DFT-r2SCAN run on NaAuS2 (space group P4/mbm) finished: calculated energy gap = 0.93 eV